Calculated properties

hexagonal 4H-SiC(0001) with one OH per top-layer Si, ordered monolayer of the aminosilane C10H17NSi (O-H* + R-SiMe2(NMe2) → O-SiMe2R* + HNMe2, R = phenyl), 3.05 molecules per nm², 2 per cell by rev-vdW-DF2 (remark: this kind of calculation missed its lab check; on the hexagonally stacked one of this polytype's two terraces) -> z$_{max}$(molecules) − z$_{max}$(uncoated surface), excluding H atoms 5.4 Å
gas-phase dissociative ionization e⁻ + MgCp(NHtBu) → MgCp + NHtBu⁺ (rearranged) + 2 e⁻ by ωB97M-V//ωB97X-D3(BJ) (remark: not checked against measurements) -> 0 K thermochemical threshold energy 8.31 eV
reaction H$_{2}$* → 2 H* on Al/Ni-terminated NiAl(110) precovered with 14.9 H per nm², 0.94 nm² cell by optB88-vdW//rev-vdW-DF2 (remark: the same calculation in rev-vdW-DF2 missed its lab check on clean surfaces' barriers; DFT didn't follow the whole path) -> forward activation barrier from the adsorbed reactant 0.43 eV, apparent activation energy relative to the gas-phase reactant 0.33 eV
vacant O site with NH introduced, near the interface of amorphous HfO$_{2}$ on amorphous In$_{2}$O$_{3}$, 1.3 Å into the amorphous In2O3 from interface 1 by hybrid DFT (HSE06) (remark: one site in one model; a nearby site is lower; a lower state of another sort isn't counted; a lower structure may be missing; the passivant doesn't stay bonded at the defect; the defect moves or rebonds away from this site; includes a wider rearrangement of the stack; an unsure charge correction; its depth differs with its charge; not checked against measurements) -> energy of the passivating reaction with atom exchange against N$_{2}$ and H$_{2}$ molecules (negative when exothermic), Fermi level mid-gap in amorphous In$_{2}$O$_{3}$ -2.31 eV, E$_{pass}$ for NH$_{3}$ passivation with H$_{2}$ evolution, negative if exothermic, E$_{F}$ = midgap of amorphous In$_{2}$O$_{3}$ -1.20 eV
Si2 Zr1 in Cmcm, orthorhombic, point defect Al$_{Si}$, the lowest of the inequivalent sites by RPBE on r2SCAN geometries (remark: not checked against measurements) -> defect formation energy of dissolved Al, chemical potentials fixed by bulk Al and bulk Si -0.07 eV
α-cristobalite SiO$_{2}$(101) with 4.9 OCH$_{3}$ per nm², recoil ejection of SiO(CH3) from the surface, kick along the outward normal to the group SiO(CH3) as a whole, which has 3 Si-O bonds to the surface and whose Si lies 3.33 Å below the highest atom, 1.63 nm² cell at 0 K by DFT (r2SCAN) (remark: not checked against measurements) -> frozen-fragment dissociation energy for loss of neutral SiO(CH$_{3}$) 15.98 eV
an extra Ta atom in hydrogenated amorphous silicon carbonitride (SiCN:H) with 39% H, charge +1, Fermi level at mid-gap, mean over cells' lowest sites by HSE06 on r2SCAN geometries (remark: not checked against measurements; the glass is a bond-switching model) -> solution energy relative to a free Ta atom -5.42 eV
cubic Sc2O3 in Ia-3, Au on Sc's site, on the 24d site with 6 O neighbours at a mean 2.12 Å by hybrid DFT (HSE06) -> shortest Au–O separation, defect charge +2 1.99 Å, gold displacement from the lattice site in the +2 charge state 0.05 Å, shortest Au–O separation, defect charge +1 1.98 Å, gold displacement from the lattice site in the +1 charge state 0.08 Å, shortest Au–O separation, defect charge 0 1.96 Å, gold displacement from the lattice site in the 0 charge state 0.21 Å
BH/Ir(100) by rev-vdW-DF2 (remark: this method missed its lab check) -> formation energy ΔE$_{f}$ with respect to gaseous BH$_{3}$ and H$_{2}$ -2.65 eV
single Ir adatom on the Ag(110) surface by transition-state theory on RPBE with r2SCAN+rVV10's prefactor (remark: the same calculation in r2SCAN+rVV10 missed its lab check on barriers; the adatom is metastable, as it's lower once it enters or rearranges the surface; functionals disagree on its spin; the prefactor is assumed, and may be tenfold off; only a scale, as the barrier is under 3 kT) -> single-path rate of place exchange between adatom and surface atom at 400 °C 1.7e+11 s⁻¹
cubic zinc blende Zn$_{0.67}$Mg$_{0.33}$O with Se replacing 4.17% of the anions, stress-free, one quasi-random Zn32Mg16O46Se2 cell by HSE06 on r2SCAN+rVV10 geometries (remark: not checked against measurements) -> valence band offset relative to the wurtzite phase (anion-aligned) 0.03 eV, CBO with respect to the wurtzite phase (anion-aligned, positive if higher than in wurtzite) -0.12 eV
orthorhombic MgZnO$_{2}$ (Pmc2₁) doped with Sb at 3.12% of the Zn sites, i.e. 6.6×10²⁰ Sb per cm³, ordered alloy, periodic array of neutral dopants, at the undoped r2SCAN lattice, site symmetry m, no spin-orbit coupling by TASK on r2SCAN geometries (remark: not checked against measurements; another form is close in energy, and other methods may prefer it) -> calculated average in-gap impurity band energy relative to the VBM 1.37 eV, calculated E$_{min}$ − E$_{VBM}$ for the impurity band in the gap 1.31 eV, calculated in-gap impurity band top (VBM = 0) 1.39 eV, electron occupancy of the impurity band in the bandgap 100 %, weight of the in-gap impurity states on the Sb site 30 %, contribution from the neighbours of Sb to the impurity band in the band gap 59 %
polar orthorhombic (Pca21) ZrO2 with Sr on 6.25% of the cation sites and Mo on 6.25% of the cation sites, stress-free, one quasi-random Zr28Sr2Mo2O64 cell, uniform polarization reversal with oxygen crossing the cation planes, through Pbcm by r2SCAN+rVV10 -> mean anion–cation relative displacement 0.738 Å, average dynamical charge per anion along the switching path -2.01 e
an N dangling bond (backed by two Si) with added H near the interface of Si3N4 on the polar faces of GaN, 1.8 Å into the amorphous Si3N4 from interface 2, the N face, (000-1), of GaN against Si3N4 by hybrid DFT (HSE06) (remark: one site in one model; a lower structure may be missing; a form with H as a separate proton is probably lower; not checked against measurements) -> energy required to remove the H atom to a free neutral atom at fixed defect charge 0 4.75 eV, energy released on binding a free H atom when E$_{F}$ lies at the top of the GaN valence band 4.75 eV
amorphous InZnO_x (In/Zn = 1/3), In atom (bonded to 5 O at 2.09 to 2.28 Å), defect-free, quenched sample 6 by DFT (r2SCAN) (remark: such values missed their lab check, which had only other elements; a learned potential made the glass) -> ¹¹⁵In nuclear quadrupole coupling constant (C_Q) -154 MHz, EFG asymmetry parameter η 0.17
a single Pt adatom on Mo(100) by r2SCAN+rVV10 (remark: this method missed its lab check on barriers; the slab's magnetism may be an artefact) -> activation energy for adatom hopping along the easiest direction 0.946 eV, hopping barrier in the direction with the second-lowest diffusion barrier 1.104 eV
m-HfO$_{2}$, Cu$_{i}$-Sc$_{Hf}$, net spin 1 μB at charge -1 and 0 μB at charge -2 by DFT (r2SCAN) (remark: one charge is never the lowest (negative U); such energies were too low in their lab check) -> vertical excitation energy from the defect level to the CBM, initial charge state -2 1.46 eV
In-Ga-Zn oxide (amorphous, 1:2:1 metal atomic ratio), O atom (neighbours Ga at 1.80 Å (which has 4 O), Ga at 1.97 Å (5 O), Zn at 2.03 Å (4 O), Zn at 2.49 Å (5 O); 2.17 Å from the defect) at an O vacancy (charge +2; the missing O was bonded to 2 Ga and 2 Zn; nearest metals Ga at 2.1 Å, Zn at 2.2 Å, Zn at 2.5 Å, Ga at 2.6 Å and Ga at 3.4 Å), 1 eV broadening, energy scale calibrated to ZnO's measured peak by r2SCAN with a full core hole (remark: not checked against measurements; a learned potential made the glass) -> O K-edge σ$_{abs}$ at peak 1 of 3 1.08 Mb, O K-edge XAS peak cross-section (peak 2 of 3) 0.82 Mb, O K-edge XAS peak height (absolute cross section, 3rd of 3 peaks) 0.43 Mb
N adatoms on Al/Cu-terminated η2-CuAl(001), axes b < c < a, 1.23 nm² cell by rev-vdW-DF2 (remark: not checked against measurements) -> E$_{form}$ per adsorbate (mean, 0.8 nm⁻², N$_{2}$(g) reference) -0.45 eV
Rh in Fm$\bar{3}$m, cubic, F atom adsorption on the (111) surface, unreconstructed, with the B step (close-packed, with a triangular microfacet), on the vicinal (332) surface with terraces 12.3 Å wide, one F per 8.0 Å of step by DFT-PBEsol (remark: the same calculation in r2SCAN+rVV10 missed its lab check) -> terrace-to-step segregation energy (lowest-energy site on each, positive for enrichment at steps) 0.39 eV, change in step formation energy per unit length when F moves from a terrace site to a step site -49 meV/Å, base-10 logarithm of the occupation of the most favourable step site relative to the most favourable terrace site (dilute Boltzmann approximation, 25 °C) 6.7, base-10 logarithm of the occupation of the most favourable step site relative to the most favourable terrace site (dilute Boltzmann approximation, 200 °C) 4.2, base-10 logarithm of the occupation of the most favourable step site relative to the most favourable terrace site (dilute Boltzmann approximation, 400 °C) 2.9
gaseous pyrazine by binary-encounter-Bethe (BEB) theory on G0W0 levels//ωB97X-D3(BJ) (remark: not checked against measurements) -> peak position of the electron-impact ionization cross section 78 eV
wurtzite AlN in P6$_{3}$mc, hexagonal, point defect Cr$_{Al}$, net spin 4 μB at charge -1 and 5 μB at charge -2 by HISS -> mass-weighted lattice relaxation ΔQ between the -1 and -2 charge states 1.48 amu^½ Å, largest single-atom relaxation between charge states -1 and -2 0.22 Å
Ru in P6$_{3}$/mmc, hexagonal, freestanding 1.17-nm-thick (10$\bar{1}$0)-oriented thin film, 10 atomic layers, both faces Ru-terminated and cut 0.78 Å above the next layer, with 8.7 Cl atoms/nm² adsorbed in an ordered layer on the top face by DFT (r2SCAN) (remark: magnetic here, unlike the bulk, perhaps spuriously; functionals differ widely on its moments) -> maximum magnetic moment per atomic site 0.48 μB, algebraically smallest magnetic moment on any atom (largest moment defined as positive) -0.34 μB, Σμ_i over all atoms in the 11-atom cell 0.23 μB
m-ZrO$_{2}$, point defect N$_{i}$, net spin 1 μB at charge 0 and 0 μB at charge -1, in a metastable form at charge 0 by DFT (r2SCAN) (remark: one charge is never the lowest (negative U); the host also self-traps holes; such barriers missed their lab check, and real ones can be far lower) -> Marcus-theory energy barrier to hole capture, initial charge -1 0.03 eV
Hf-O bond breaking by H2O in the water-solvated Hf(OH)$_{3}$-OHf(OH)$_{3}$ cluster model of HfO$_{2}$, 2 further explicit waters, in pure water, hydrolysis by PBE0-D3(BJ)/SMD//B3LYP-D4 (remark: this method missed its lab check; the change with temperature is unreliable; the metal has fewer neighbors than in many solids, so may react far more easily than its film; the metal may hold too few waters; ωB97M-V's barriers on metals are below measured ones; forms with a further bridge, which can be much lower, were left out) -> log10 of the pseudo-first-order Eyring rate constant per bond in s⁻¹ at 80 °C in pure water 6.2, log10 of the pseudo-first-order Eyring rate constant per bond in s⁻¹ at 160 °C in pure water 7.4
amorphous GaZnO_x (Ga/Zn = 1/2), H atom (neighbours Zn at 1.67 Å (which has 3 O), Zn at 1.76 Å (3 O); nearest O at 2.72 and 2.75 Å) at interstitial H (charge -1; as H on metal; nearest metals Zn at 1.7 Å, Zn at 1.8 Å, Zn at 2.7 Å, Zn at 3.0 Å and Zn at 3.3 Å) by HSE06 on r2SCAN geometries (remark: such values missed their lab check, which had only other elements; a learned potential made the glass; usually not the lowest form at this charge; includes a lasting rearrangement of the glass) -> C_Q (e²qQ/h) of ²H 0.074 MHz, EFG asymmetry parameter η 0.09
zinc-blende InP in F$\bar{4}$3m, cubic, point defect Pt$_{i}$, neutral, 1e20 defects/cm³ by r2SCAN + T-matrix and Boltzmann transport (remark: this method missed its lab check; rough, as an atom is too loosely held to be harmonic) -> lattice thermal conductivity at room temperature with defect scattering from force-constant changes only (defect mass neglected) 13.5 W/(m·K)
Ir1 Si1 in Pnma, orthorhombic, F$_{i}$ diffusion, at rest F takes a site of Si and pushes that atom out by RPBE on rescaled r2SCAN geometries (remark: not checked against measurements; one hop wasn't confirmed by a DFT saddle, so a barrier may be higher) -> E$_{m}$ (3D diffusion, without ZPE) 1.18 eV, migration energy E$_{m}$ for three-dimensional diffusion including r2SCAN ZPE 1.15 eV
GaN(0001), with three Cl for every four top Ga atoms, one impact of a neutral 25 eV Ar atom, incident along the normal, aimed at a point 0.1 Å from the highest atom, which is Cl, on a line that passes 0.13 Å from Cl 2.1 Å above the top and 0.40 Å from Ga at the top, slab at 0 K, at the moment of the greatest force on the projectile by RPBE on r2SCAN geometries (remark: not checked against measurements; one trajectory, not a mean) -> system potential energy measured from that of the unperturbed target and the free projectile 13.51 eV
In-Ga-Zn oxide (amorphous, 1:4:1 metal atomic ratio), O atom (of a hydroxyl; neighbours Zn at 1.90 Å (which has 4 O), Zn at 1.95 Å (4 O), Ga at 2.26 Å (5 O); H at 1.005 Å; 1.01 Å from the defect) at interstitial H (charge +1; as a hydroxyl; nearest metals Ga at 2.3 Å, Zn at 2.4 Å, Zn at 2.4 Å, Ga at 2.7 Å and Ga at 3.0 Å), 1 eV broadening, energy scale calibrated to ZnO's measured peak by LAK with a full core hole on r2SCAN geometries (remark: not checked against measurements; a learned potential made the glass) -> O K-edge σ$_{abs}$ at peak 1 of 4 0.94 Mb, O K-edge XAS peak cross-section (peak 2 of 4) 1.14 Mb, O K-edge XAS peak height (absolute cross section, 3rd of 4 peaks) 1.34 Mb, O K-edge absorption cross section at the 4th of 4 peaks 0.48 Mb
amorphous In-Ga-Zn oxide (In:Ga:Zn = 1:3:2), O atom (bonded to 1 In, 2 Ga and 1 Zn; 2.91 Å from the defect) at an O vacancy (charge +2; the missing O was bonded to 3 Ga and 1 Zn; nearest metals Ga at 2.1 Å, Ga at 2.3 Å, Ga at 2.3 Å, Zn at 2.4 Å and Ga at 3.0 Å) by DFT (r2SCAN) (remark: such values missed their lab check; a learned potential made the glass) -> ¹⁷O QCC (C_Q) -2.16 MHz, EFG asymmetry parameter η 0.68
Pt2Al3 in P-3m1, interstitial N, having pushed one Pt off its site by LAK + defect scattering theory (remark: not checked against measurements; less reliable, as a host atom has left its site; spin-orbit coupling would change it) -> direction-averaged residual resistivity per atomic percent in the dilute limit 44.6 μΩ cm per at.%